## tetragonal Cs2NaTaTe4 (I-42m)
DFT (PBEsol) results
bulk modulus B0: 13 GPa

## TiMnRhSn (F-43m)
MACE-MPA-0 (machine-learned potential) results
bulk modulus B0: 133 GPa